r²SCAN+rVV10 run on Pca2₁ Hf0.5Zr0.5O2 with 6.25% La on cation sites, compensated by vacancies on 1.56% of O sites, single-domain (111) epitaxial film at -1% in-plane biaxial strain, single Hf15Zr15La2O63 SQS, 1 ∥ long axis, 3 ∥ polarization defined relative to the fluorite phase (remark: not checked against measurements) finished: piezoelectric constant e33 = -1.67 C/m², piezoelectric constant e31 = -1.34 C/m², piezoelectric constant e32 = -1.72 C/m², piezoelectric constant e15 = -0.29 C/m², piezoelectric constant e24 = 0.65 C/m²
r2SCAN run on wurtzite GaN with 8.33% Be and 8.33% Si on the cation sublattice, zero stress, single Ga40Be4Si4N48 SQS, monodomain state (remark: not checked against measurements) finished: piezoelectric constant e33 = 0.57 C/m², piezoelectric constant e31 = -0.37 C/m², piezoelectric constant e15 = -0.23 C/m², piezoelectric constant e31,f of a clamped film = -0.51 C/m²
HSE06 run on Pca2₁ Hf0.5Zr0.5O2 with 6.25% Be on cation sites, compensated by vacancies on 3.12% of O sites, no applied stress, random alloy modelled by one Hf15Zr15Be2O62 SQS, single-domain, axis convention: 1 the longest axis, 3 parallel to P on the fluorite-referenced branch (remark: not checked against measurements) finished: piezoelectric constant e33 = -0.56 C/m², piezoelectric constant e31 = -1.18 C/m², piezoelectric constant e32 = -0.94 C/m², piezoelectric constant e15 = -0.07 C/m², piezoelectric constant e24 = 0.64 C/m²
r²SCAN+rVV10 run on polar Pca2₁ phase of ZrO2 with 6.25 cat.% Ce, no applied stress, random alloy modelled by one Zr30Ce2O64 SQS, single-domain, axis convention: 1 the longest axis, 3 parallel to P on the fluorite-referenced branch (remark: not checked against measurements) finished: piezoelectric constant e33 = -1.78 C/m², piezoelectric constant e31 = -1.63 C/m², piezoelectric constant e32 = -1.93 C/m², piezoelectric constant e15 = -0.22 C/m², piezoelectric constant e24 = 0.73 C/m²
r²SCAN+rVV10 run on polar Pca2₁ phase of HfO2 with 6.25 cat.% Sc and 3.12 cat.% W, no applied stress, random alloy modelled by one Hf29Sc2WO64 SQS, single-domain, axis convention: 1 the longest axis, 3 parallel to P on the fluorite-referenced branch (remark: not checked against measurements) finished: piezoelectric constant e33 = -1.44 C/m², piezoelectric constant e31 = -1.83 C/m², piezoelectric constant e32 = -1.53 C/m², piezoelectric constant e15 = -0.28 C/m², piezoelectric constant e24 = 0.64 C/m²
PBEsol run on wurtzite AlN with 8.33% Zn and 8.33% Ge on the cation sublattice, zero stress, single Al40Zn4Ge4N48 SQS, monodomain state (remark: not checked against measurements) finished: piezoelectric constant e33 = 1.44 C/m², piezoelectric constant e31 = -0.60 C/m², piezoelectric constant e15 = -0.35 C/m², piezoelectric constant e31,f of a clamped film = -1.03 C/m²
HSE06 run on wurtzite Al0.75Sc0.25N with Ca on 4.17% of the cation sites and O on 4.17% of the anion sites, stress-free, one quasi-random Al34Sc12Ca2N46O2 cell, single domain (remark: not checked against measurements) finished: piezoelectric constant e33 = 2.24 C/m², piezoelectric constant e31 = -0.71 C/m², piezoelectric constant e15 = -0.29 C/m², piezoelectric constant e31,f of a clamped film = -1.92 C/m²
LDA run on Pca2₁ Hf0.5Zr0.5O2 with 12.5% Y on cation sites, compensated by vacancies on 3.12% of O sites, no applied stress, random alloy modelled by one Hf14Zr14Y4O62 SQS, single-domain, axis convention: 1 the longest axis, 3 parallel to P on the fluorite-referenced branch (remark: not checked against measurements; functionals disagree widely) finished: piezoelectric constant e33 = -0.75 C/m²
PBEsol run on wurtzite ZnS with Ca on 16.7% of the cation sites, stress-free, one quasi-random Zn40Ca8S48 cell, single domain (remark: not checked against measurements; functionals disagree widely) finished: piezoelectric constant e33 = 0.74 C/m²
r2SCAN run on polar orthorhombic (Pca21) ZrO2 with Gd on 12.5% of the cation sites and compensating vacancies on 3.12% of the O sites, (111) film at +2% biaxial strain, one quasi-random Zr28Gd4O62 cell, single domain, axis 1 the long one and 3 along the polarization as counted from fluorite (remark: not checked against measurements; the polar phase is strongly distorted; a more distorted form of the stress-free polar phase is lower; functionals disagree widely) finished: piezoelectric constant e33 = -0.94 C/m²
PBEsol run on wurtzite GaN with 25% Ca and 25% Ge on the cation sublattice, zero stress, single Ga24Ca12Ge12N48 SQS, monodomain state (remark: not checked against measurements) finished: piezoelectric constant e33 = 1.08 C/m², piezoelectric constant e31 = -0.43 C/m², piezoelectric constant e15 = -0.24 C/m², piezoelectric constant e31,f of a clamped film = -0.90 C/m²
r2SCAN run on wurtzite AlN with 8.33% Ca and 8.33% Hf on the cation sublattice, film orientation (0001), +1% biaxial strain, single quasi-random Al40Ca4Hf4N48 supercell, mono-domain (remark: not checked against measurements) finished: piezoelectric constant e33 = 1.91 C/m², piezoelectric constant e31 = -0.57 C/m², piezoelectric constant e15 = -0.26 C/m², piezoelectric constant e31,f of a clamped film = -1.38 C/m²
r²SCAN+rVV10 run on Pca2₁ ZrO2 with 6.25% Sc on cation sites, compensated by vacancies on 1.56% of O sites, single-domain (001) epitaxial film at +1% in-plane biaxial strain, single Zr30Sc2O63 SQS, 1 ∥ long axis, 3 ∥ polarization defined relative to the fluorite phase (remark: not checked against measurements) finished: piezoelectric constant e33 = -1.74 C/m², piezoelectric constant e31 = -1.94 C/m², piezoelectric constant e32 = -1.81 C/m², piezoelectric constant e15 = -0.33 C/m², piezoelectric constant e24 = 0.64 C/m²
r²SCAN+rVV10 run on polar orthorhombic (Pca21) ZrO2 with Ce on 6.25% of the cation sites, with the dopants filling adjacent cation planes in turn, normal to the polar phase's b axis, stress-free, Zr30Ce2O64 cell, single domain, axis 1 the long one and 3 along the polarization as counted from fluorite (remark: not checked against measurements) finished: piezoelectric constant e33 = -1.88 C/m², piezoelectric constant e31 = -1.66 C/m², piezoelectric constant e32 = -1.95 C/m², piezoelectric constant e15 = -0.22 C/m², piezoelectric constant e24 = 0.72 C/m²
PBEsol run on wurtzite Al0.75Sc0.25N with Hf on 6.25% of the cation sites and compensating vacancies on 2.08% of the cation sites, (0001) film at -2% biaxial strain, one quasi-random Al32Sc12Hf3N48 cell, single domain (remark: not checked against measurements) finished: piezoelectric constant e33 = 2.39 C/m², piezoelectric constant e31 = -0.75 C/m², piezoelectric constant e15 = -0.37 C/m², piezoelectric constant e31,f of a clamped film = -2.15 C/m²
PBEsol run on polar orthorhombic (Pca21) ZrO2 with Ta on 3.12% of the cation sites and N on 1.56% of the anion sites, no applied stress, random alloy modelled by one Zr31TaO63N SQS, single-domain, axis convention: 1 the longest axis, 3 parallel to P on the fluorite-referenced branch (remark: not checked against measurements) finished: piezoelectric constant e33 = -1.51 C/m², piezoelectric constant e31 = -1.67 C/m², piezoelectric constant e32 = -1.83 C/m², piezoelectric constant e15 = -0.29 C/m², piezoelectric constant e24 = 0.80 C/m²
LDA run on wurtzite Al0.67Sc0.33N doped with 8.33% Ga on the cation sites, film orientation (0001), +3% biaxial strain, single quasi-random Al28Sc16Ga4N48 supercell, mono-domain (remark: not checked against measurements) finished: piezoelectric constant e33 = 4.19 C/m², piezoelectric constant e31 = -0.84 C/m², piezoelectric constant e15 = -0.10 C/m², piezoelectric constant e31,f of a clamped film = -5.54 C/m²
PBEsol run on B4 Al0.75Sc0.25N with 8.33% As occupancy of the anion site, zero stress, single Al36Sc12N44As4 SQS, monodomain state (remark: not checked against measurements) finished: piezoelectric constant e33 = 2.41 C/m², piezoelectric constant e31 = -0.63 C/m², piezoelectric constant e15 = -0.23 C/m², piezoelectric constant e31,f of a clamped film = -1.81 C/m²
LDA run on wurtzite AlN doped with 8.33% Sc on the cation sites, film orientation (0001), -3% biaxial strain, single quasi-random Al44Sc4N48 supercell, mono-domain (remark: not checked against measurements) finished: piezoelectric constant e33 = 1.22 C/m², piezoelectric constant e31 = -0.82 C/m², piezoelectric constant e15 = -0.57 C/m², piezoelectric constant e31,f of a clamped film = -1.21 C/m²
PBEsol run on wurtzite AlN doped with Zr (6.25% of cation sites), charge-compensated by cation vacancies (2.08% of cation sites), film orientation (0001), 0% biaxial strain, single quasi-random Al44Zr3N48 supercell, mono-domain (remark: not checked against measurements) finished: piezoelectric constant e33 = 2.20 C/m², piezoelectric constant e31 = -0.65 C/m², piezoelectric constant e15 = -0.31 C/m², piezoelectric constant e31,f of a clamped film = -1.49 C/m²
HSE06 run on B4 Al0.75Sc0.25N with 2.08% As occupancy of the anion site, zero stress, single Al36Sc12N47As SQS, monodomain state (remark: not checked against measurements) finished: piezoelectric constant e33 = 2.17 C/m², piezoelectric constant e31 = -0.66 C/m², piezoelectric constant e15 = -0.25 C/m², piezoelectric constant e31,f of a clamped film = -1.74 C/m²
r²SCAN+rVV10 run on Pca2₁ ZrO2 with 12.5% In on cation sites, compensated by vacancies on 3.12% of O sites, no applied stress, random alloy modelled by one Zr28In4O62 SQS, single-domain, axis convention: 1 the longest axis, 3 parallel to P on the fluorite-referenced branch (remark: not checked against measurements) finished: piezoelectric constant e33 = -1.43 C/m², piezoelectric constant e31 = -1.45 C/m², piezoelectric constant e32 = -1.57 C/m², piezoelectric constant e15 = -0.12 C/m², piezoelectric constant e24 = 0.66 C/m²
LDA run on polar orthorhombic (Pca21) Hf0.5Zr0.5O2 with In on 12.5% of the cation sites and Ta on 12.5% of the cation sites, stress-free, one quasi-random Hf12Zr12In4Ta4O64 cell, single domain, axis 1 the long one and 3 along the polarization as counted from fluorite (remark: not checked against measurements) finished: piezoelectric constant e33 = -1.73 C/m², piezoelectric constant e31 = -1.82 C/m², piezoelectric constant e32 = -1.52 C/m², piezoelectric constant e15 = -0.24 C/m², piezoelectric constant e24 = 0.69 C/m²
r2SCAN run on polar orthorhombic (Pca21) ZrO2 with C on 6.25% of the cation sites, stress-free, one quasi-random Zr30C2O64 cell, single domain, axis 1 the long one and 3 along the polarization as counted from fluorite (remark: not checked against measurements) finished: piezoelectric constant e33 = -0.75 C/m², piezoelectric constant e31 = -1.54 C/m², piezoelectric constant e32 = -1.37 C/m², piezoelectric constant e15 = -0.24 C/m², piezoelectric constant e24 = 0.56 C/m²
r²SCAN+rVV10 run on polar orthorhombic (Pca21) Hf0.5Zr0.5O2 with Sn on 6.25% of the cation sites, (001) film at +2% biaxial strain, one quasi-random Hf15Zr15Sn2O64 cell, single domain, axis 1 the long one and 3 along the polarization as counted from fluorite (remark: not checked against measurements) finished: piezoelectric constant e33 = -2.41 C/m², piezoelectric constant e31 = -3.59 C/m², piezoelectric constant e32 = -2.18 C/m², piezoelectric constant e15 = -0.62 C/m², piezoelectric constant e24 = 0.44 C/m²
r²SCAN+rVV10 run on wurtzite AlN doped with 8.33% Yb on the cation sites, zero stress, single Al44Yb4N48 SQS, monodomain state (remark: not checked against measurements) finished: piezoelectric constant e33 = 1.72 C/m², piezoelectric constant e31 = -0.66 C/m², piezoelectric constant e15 = -0.32 C/m², piezoelectric constant e31,f of a clamped film = -1.27 C/m²
r2SCAN run on orthorhombic (oIII, Pca2_1) ZrO2 with 3.12% of its oxygen sites left vacant without charge compensation, single-domain (111)-oriented film, +2% biaxial strain, Zr32O62 supercell, axis 1 along the long axis, axis 3 along the polarization referenced to fluorite (remark: not checked against measurements) finished: piezoelectric constant e33 = -1.86 C/m², piezoelectric constant e31 = -2.61 C/m², piezoelectric constant e32 = -2.08 C/m², piezoelectric constant e15 = -0.42 C/m², piezoelectric constant e24 = 0.73 C/m²
LDA run on wurtzite AlN with 16.7% Be and 16.7% Zr on the cation sublattice, zero stress, single Al32Be8Zr8N48 SQS, monodomain state (remark: not checked against measurements) finished: piezoelectric constant e33 = 2.47 C/m², piezoelectric constant e31 = -0.57 C/m², piezoelectric constant e15 = -0.24 C/m², piezoelectric constant e31,f of a clamped film = -1.86 C/m²
r2SCAN run on wurtzite ZnO with Ca on 8.33% of the cation sites, (0001) film at +2% biaxial strain, one quasi-random Zn44Ca4O48 cell, single domain (remark: not checked against measurements) finished: piezoelectric constant e33 = 1.77 C/m², piezoelectric constant e31 = -0.47 C/m², piezoelectric constant e15 = -0.38 C/m², piezoelectric constant e31,f of a clamped film = -1.65 C/m²
HSE06 run on wurtzite AlN with Sr on 12.5% of the cation sites and Ge on 12.5% of the cation sites, stress-free, one quasi-random Al36Sr6Ge6N48 cell, single domain (remark: not checked against measurements) finished: piezoelectric constant e33 = 1.14 C/m², piezoelectric constant e31 = -0.43 C/m², piezoelectric constant e15 = -0.37 C/m², piezoelectric constant e31,f of a clamped film = -0.80 C/m²
LDA run on wurtzite AlN carrying Ca on the cation sublattice at 4.17% site occupancy and O on the anion sublattice at 4.17% site occupancy, zero stress, single Al46Ca2N46O2 SQS, monodomain state (remark: not checked against measurements) finished: piezoelectric constant e33 = 1.75 C/m², piezoelectric constant e31 = -0.68 C/m², piezoelectric constant e15 = -0.38 C/m², piezoelectric constant e31,f of a clamped film = -1.29 C/m²
r²SCAN+rVV10 run on Pca2₁ HfO2 with 6.25% Sc on cation sites, compensated by vacancies on 1.56% of O sites, single-domain (111) epitaxial film at -1% in-plane biaxial strain, single Hf30Sc2O63 SQS, 1 ∥ long axis, 3 ∥ polarization defined relative to the fluorite phase (remark: not checked against measurements) finished: piezoelectric constant e33 = -1.31 C/m², piezoelectric constant e31 = -1.12 C/m², piezoelectric constant e32 = -1.34 C/m², piezoelectric constant e15 = -0.14 C/m², piezoelectric constant e24 = 0.63 C/m²